Si: silicon with 1 C and 2 Si added, structure dfbdc1 was studied in r²SCAN, where its energy change from the start equals -4.41 eV.